a Ga dangling bond (backed by two Sb and one O) near the interface of Al2O3 on Ga-terminated GaSb(001), 0.2 Å into the GaSb from interface 1, the upper cation-terminated (001) face of GaSb against Al2O3, total charge 0, reaction: Ga• + H2O → Ga-OH + H by RPBE (remark: one path at one site in one model; the released atom ends up bonded, not free; the reactants have a lower arrangement; the products have a lower arrangement; not checked against measurements) => ΔE_rxn -0.16 eV
undercoordinated As with two Ga neighbours and one As neighbour near the Al2O3/GaAs(001) interface with an As-terminated GaAs, 1.2 Å into the GaAs from interface 1, the upper As-terminated (001) face of GaAs against Al2O3, total charge -1, reaction: As-H + H in a bond of the channel → bare As + H2 by HISS (remark: one path at one site in one model; the bonds that change differ from those named; not checked against measurements) => ΔE_rxn 0.21 eV
unsaturated bond on a Ga atom bonded to three N atoms, close to the interface of SiO2 on the polar faces of Al0.25Ga0.75N, 0.6 Å into the Al0.25Ga0.75N from interface 1, the metal face, (0001), of Al0.25Ga0.75N against SiO2, total charge 0, reaction: among the atoms of Ga-H + HCl, a step that breaks Ga-O, Ga-H and Cl-H and forms Al-Cl and H-H by r²SCAN+rVV10 (remark: one path at one site in one model; an end point may not be fully relaxed; may include a change elsewhere in the stack; the path dips below its end; not checked against measurements) => ΔE_rxn -1.21 eV
Ge dangling bond back-bonded to two Ge and one O near the HfO2/Ge(001) interface, 0.4 Å into the Ge from interface 2, the lower (001) face of Ge against HfO2, total charge +1, reaction: Ge-H → bare Ge + H in a nearby bond by HISS (remark: one path at one site in one model; a carrier stays in the bands, so the reacting atoms have another charge; not checked against measurements) => ΔE_rxn 1.40 eV
O-vacancy defect near the HfO2(100) (orthorhombic)/SiO2 (amorphous) interface, 5.8 Å into the orthorhombic HfO2 from interface 1, total charge 0, reaction: among the atoms of the O vacancy + H2, a step that breaks Hf-H and forms Hf-H and Hf-H by HISS (remark: one path at one site in one model; the start was held apart, and is no minimum; not checked against measurements) => ΔE_rxn -0.92 eV
unsaturated bond on a Si atom bonded to three other Si atoms, close to the interface of SiO2 on Si(001), model 3, 0.8 Å into the Si from interface 2, total charge 0, reaction: Si• + H2O → Si-OH + H by RPBE (remark: one path at one site in one model; the bonds that change differ from those named; the released atom ends up bonded, not free; an end point may not be fully relaxed; the path dips below its end; the reactants have a lower arrangement; the products have a lower arrangement; not checked against measurements) => ΔE_rxn 0.19 eV